At the PBEsol level, MgHfIrZn intermetallic [F-43m] shows a lowest optical phonon at the zone centre (negative if imaginary) of 102.9 cm⁻¹, an electron-phonon coupling constant λ of 0.504 and an electrons' mean free path at 300 K of 4.031 nm.
At the PBE0+SOC level, Al2GeS [I-42d] ((110) in-plane biaxial strain of -0.5%) shows a lowest optical phonon at the zone centre (negative if imaginary) of 100.6 cm⁻¹.
According to PBEsol, RuPd3 intermetallic [Pm-3m] has a lowest optical phonon at the zone centre (negative if imaginary) of 163.3 cm⁻¹, an electron-phonon coupling constant λ of 0.352 and an electrons' mean free path at 300 K of 6.325 nm.
At the BEEF-vdW level, TiAuNiAl intermetallic [F-43m] shows a lowest optical phonon at the zone centre (negative if imaginary) of 76.27 cm⁻¹.
At the PBEsol level, Al2P (aluminum phosphide) [P-3m1] shows a lowest optical phonon at the zone centre (negative if imaginary) of 108.2 cm⁻¹.
At the r2SCAN level, MnCo2Al intermetallic [Fm-3m] ((111) in-plane biaxial strain of -1.2%) shows a lowest optical phonon at the zone centre (negative if imaginary) of 251.3 cm⁻¹.
According to r2SCAN, AlB3N4 [P-4m2] (P = 3 GPa) has a lowest optical phonon at the zone centre (negative if imaginary) of 295.8 cm⁻¹, a mean lattice thermal conductivity at 300 K of 240.2 W/(m K), a lattice thermal conductivity across the c axis at 300 K of 281.1 W/(m K), a lattice thermal conductivity along the c axis at 300 K of 158.5 W/(m K) and a mean lattice thermal conductivity at 300 K with a single isotope of each element of 269.9 W/(m K).
At the r2SCAN level, MgHgSe2 (magnesium mercury selenide) [R-3m] shows a lowest optical phonon at the zone centre (negative if imaginary) of 59.68 cm⁻¹, a mean electronic relative permittivity of 6.199 and a long-wavelength refractive index (mean over directions) of 2.490.